First-principles data

[PBE0-D3(BJ)//ωB97X-D3(BJ)] BH2(AsH3) → BH2 + AsH3 (gas phase) (remark: not checked against measurements; the neutral has a lower form): bond strength (BDE, 0 K) = 1.24 eV
[r2SCAN+rVV10] H/Si(111) at a coverage of one H on every top-layer Si atom, etch step (*Si)SiI3 + HF(g) + H2O(g) → *SiH + H2O(g) + SiI3F(g) (HF breaking the last Si-Si back bond, with H2O as the proton's relay), 1.15 nm² supercell (remark: its k-points omit Γ, so the gap may be too wide): slab HOMO energy vs. vacuum before the reaction step = -5.29 eV, energy of the lowest unoccupied state of the initial slab, referenced to vacuum = -3.86 eV, position of the slab's highest occupied electronic level after the step and loss of any gaseous product (vacuum level set to zero) = -5.05 eV, E_LUMO of the reacted slab (E_vac = 0, any gas product removed) = -3.62 eV
[CCSD(T)//ωB97X-D3(BJ)] gaseous B(OiPr)2, name: diisopropoxoboron (remark: not checked against measurements): VIE = 7.48 eV, first adiabatic ionization energy = 5.54 eV, EA (vertical) = 0.25 eV, electron affinity E(optimized neutral) − E(optimized anion) = 0.57 eV, vertical detachment energy of the anion = 0.94 eV
[RPBE//rev-vdW-DF2] the reaction Al(C2H5)F* → AlF* + C2H5* on Al-terminated RuAl(100): Ea from the adsorbed reactant = 0.70 eV
[r2SCAN + Boltzmann transport with a constant mean free path] LuNiSi2 [No. 63], r2SCAN-relaxed structure, a < c < b (remark: this method missed its lab check; a component's sign depends on the scattering that is assumed): ordinary low-field Hall coefficient RH for B ∥ a at 295 K (negative for electrons) = 3.58 ×10⁻¹⁰ m³/C, initial slope dρ_H/dB of the ordinary Hall resistivity for B ∥ b at 295 K (negative if electron-like) = 1.02 ×10⁻¹⁰ m³/C, ordinary weak-field Hall coefficient at 295 K with the field along the c axis (negative for electron-like carriers) = 0.671 ×10⁻¹⁰ m³/C, low-field ordinary Hall constant at 295 K, averaged over field directions (positive if hole-like) = 1.76 ×10⁻¹⁰ m³/C
[LAK on r2SCAN geometries] a-InGaZnO4 (low density, 5.24 g/cc), O atom (of a hydroxyl; neighbours Ga at 1.95 Å (which has 5 O), In at 2.28 Å (6 O); H at 0.964 Å; 0.96 Å from the defect) at interstitial H (charge -1; as a hydroxyl; nearest metals Ga at 2.4 Å, Zn at 2.8 Å, In at 2.9 Å, Ga at 3.0 Å and Ga at 3.2 Å) (remark: such values missed their lab check; a learned potential made the glass; it may ionize in a larger cell; metals trap two of the electrons, and in HSE06 such forms are almost never as stable as charge +1; includes a lasting rearrangement of the glass): ¹⁷O quadrupole coupling constant (C_Q) = -7.37 MHz, η (EFG) = 0.73
[r2SCAN+rVV10] a free-standing (001) film of 8 cation layers cut from antipolar orthorhombic (Pbca) ZrO2, indexed on a 10.1 × 5.3 × 5.1 Å cell, bare (remark: the same calculation in HSE06 missed its lab check; the k-mesh can miss a band edge): IP (bulk VBM, average of both sides) = 7.21 eV
[LAK ΔSCF on r2SCAN geometries] amorphous multicomponent oxide with In, Ga and Zn cations in a mole ratio of 2:1:2, O atom (neighbours Zn at 1.98 Å (which has 4 O), Zn at 2.03 Å (5 O), In at 2.15 Å (6 O), In at 2.23 Å (5 O); 2.99 Å from the defect) at interstitial H (charge -1; as H on metal; nearest metals Zn at 1.8 Å, In at 1.8 Å, Zn at 3.0 Å, Ga at 3.0 Å and In at 3.0 Å) (remark: not checked against measurements; a learned potential made the glass; usually not the lowest form at this charge; includes a lasting rearrangement of the glass; without the cell's charged background, about 0.2 eV higher per unit of positive charge): oxygen 1s core-level binding energy minus its mean value in the film without defects = -0.32 eV
[binary-encounter-Bethe (BEB) theory on Hartree-Fock orbitals with an ωB97M-V threshold] gaseous C2F5CH=CH2, name: 3,3,4,4,4-pentafluoro-1-butene (remark: not checked against measurements): total EI cross section (100 eV) = 11.2 Å², total EI cross section (200 eV) = 10.2 Å², total EI cross section (500 eV) = 6.67 Å², total EI cross section (1000 eV) = 4.24 Å²
[r2SCAN on HSE06 geometries] monoclinic hafnium(IV) oxide, W interstitial (W_i), charge -3, spin 1/2, about C1 symmetry, nucleus: W with 4 O at 2.09 to 2.23 Å and 6 Hf at 2.57 to 2.75 Å, part of the defect and with the most spin (remark: this charge is never the stable one): Voronoi spin population of the atom = 0.455 electrons
[LAK on r2SCAN geometries] amorphous multicomponent oxide with In, Ga and Zn cations in a mole ratio of 10:1:1, O atom (bonded to 3 In and 1 Zn; 3.30 Å from the defect) at an O vacancy (charge 0; the missing O was bonded to 3 In; nearest metals In at 1.5 Å, In at 1.9 Å, In at 2.6 Å, In at 3.0 Å and In at 3.5 Å) (remark: such values missed their lab check; a learned potential made the glass): ¹⁷O quadrupole coupling constant (C_Q) = -2.48 MHz
[r2SCAN-D4/SMD//B3LYP-D4 with 12 explicit outer waters] the aqueous equilibrium [Ir(H2O)6]³⁺ + NH3 ⇌ [Ir(NH3)(H2O)5]³⁺ + H2O (remark: the same calculation in ωB97M-V/SMD missed its lab check; the method's mean absolute error on like measurements is 1.9 log units): base-10 logarithm of the binding constant K at 25 °C = 11.9
[HSE06+rVV10 on r2SCAN+rVV10 geometries] isolated Ti atom on a suspended pristine 1H-MoS2 monolayer (remark: the same calculation in r2SCAN+rVV10 missed its lab check; a lower state that displaces an atom of the sheet isn't counted): E_bind at the most favourable binding site, free-atom reference, positive when bound = 2.22 eV
[RPBE] Al-decorated bcc Mo Σ3(110) twist GB, 1 solute atom per 0.84 nm² (remark: only its sign in r2SCAN was checked against measurements): solute-induced change in the work of separation per solute atom in the Rice-Wang model, lowest-energy site on either fracture surface (negative = embrittling) = -0.75 eV
[ωB97X-D3(BJ)] gaseous MoO2MeCl⁺, doublet, rearranged, cation of: chloro(methyl)dioxomolybdenum: zero-point energy correction = 1.273 eV, ω_min (harmonic) = 51 cm-1, highest harmonic frequency = 3204 cm-1
[r2SCAN+rVV10] wurtzite-structured GaN(0001) thin film with tungsten-terminated WN(0001) top and bottom electrodes shorted together, 8 cation planes thick, NiAs-type WN strained to fit the film, single domain, at the interface that the polarization points toward (remark: not checked against measurements; an interface reacted; the film reconstructed here): interlayer spacing between the last cation layer of the film and the first electrode layer = 2.48 angstrom, corrugation of the electrode plane nearest the film = 0.06 angstrom, Q_Bader/A of the electrode's nearer half = 8.78 e/nm², average net Bader charge of the outermost N in the film = -1.47 e, z(outermost N) − z(outermost cations) in the film (z pointing outward) = 1.13 angstrom
[ωB97M-V/SMD//B3LYP-D4] third transition state in the aqueous cleavage of the Ge-O bond of GeF3-OGe(OH)3 (a cluster model of GeO2) by HF with H3O⁺, 3 further explicit waters, etchant at 1 mol/L, its parts already together, associative path; at this point: H transfer: Wiberg bond order between the central Ge and the leaving O = 0.47, IAO charge on the central Ge atom = 1.87 e, q_IAO(leaving O) = -0.83 e
[HISS + one-dimensional multiphonon theory with HSE06 coupling] wurtzite AlN [P63mc], Ni on Al's site, net spin 2 μB at charge +1 and 3 μB at charge 0 (remark: near or past the s-wave limit, so it only shows fast capture; depends on where the coupling is taken; such values missed their lab check badly, and real capture can be far faster): σp (direct multiphonon, 300 K, q = 0) = 4.8e-14 cm²
[r2SCAN with HSE06 band edges] Al7BN8 [No. 8], Zn interstitial (Zn_i), ordered alloy, elemental reference states for all atomic chemical potentials (remark: a lower state may be missing; not checked against measurements): formation energy for EF in the middle of the band gap = 3.44 eV, lowest-formation-energy charge state at midgap = 2 e
[harmonic transition-state theory on RPBE//rev-vdW-DF2] decomposition of surface-bound CH2CH to surface-bound CH2 and CH on silicon-terminated C54-TiSi2(111): log10 kf(200 °C) in s⁻¹ = 1.9, log10 kf(300 °C) in s⁻¹ = 3.9, log10 kf(400 °C) in s⁻¹ = 5.3, log10 of the reverse reaction rate per site in s⁻¹ at unit coverages and 300 °C = 6.4
[optB88-vdW//rev-vdW-DF2] SiH4* → SiH3* + H* on Co-precovered Co/Si-terminated CoSi(100) (20.5 Co/nm²), 1.17 nm² surface supercell (remark: the same calculation in rev-vdW-DF2 missed its lab check on clean surfaces' barriers; the barrier may be too low, as DFT didn't follow the whole path; the clean surface's value is doubtful): transition-state destabilization relative to the clean surface, both energies referenced to the gas (positive = less stable) = -0.70 eV
[ωB97X-D3(BJ)] gaseous FeOF⁺, quintet, cation of: fluorooxoiron (remark: a ground state's spin is unsure): Hirshfeld charge of the iron atom = 1.13 e, Hirshfeld charge of the oxygen atom = -0.03 e, Hirshfeld charge of the fluorine atom = -0.10 e, Hirshfeld atomic spin population of iron = 3.37, Hirshfeld atomic spin population of oxygen = 0.41, Hirshfeld atomic spin population of fluorine = 0.22
[r2SCAN+rVV10] tetragonal (P42/nmc) HfO2 with Ce on 12.5% of the cation sites, clamped to the polar phase's (001) plane at +2% biaxial strain, in its own lowest orientation, one quasi-random Hf28Ce4O64 cell (remark: this method missed its lab check; the tetragonal cell is distorted, and is tetragonal only on average): mean static dielectric constant at fixed strain = 19.1, clamped static out-of-plane κ for a fourfold axis lying in the film plane = 20.6, minimum principal value of the static relative permittivity tensor at fixed strain = 15.0, middle eigenvalue of the static dielectric tensor at fixed strain = 20.5, largest principal low-frequency dielectric constant, clamped (fixed strain) = 21.7
[r²SCAN] amorphous multicomponent oxide with In, Ga and Zn cations in a mole ratio of 1:3:6, O atom (bonded to 2 In, 1 Ga and 1 Zn; 3.03 Å from the defect) at an O vacancy holding one H (charge +1; as H on metal; the missing O was bonded to 1 In, 2 Ga and 1 Zn; nearest metals Ga at 1.8 Å, Zn at 1.9 Å, In at 2.6 Å, Ga at 2.9 Å and Ga at 3.3 Å) (remark: not checked against measurements; a learned potential made the glass; includes a lasting rearrangement of the glass; without the cell's charged background, about 0.2 eV higher per unit of positive charge; with the core hole its sign may differ): initial-state ΔBE(O 1s) vs. the O mean in the defect-free film = 0.35 eV, initial-state ΔBE(O 1s) vs. the same atom without the defect = -0.32 eV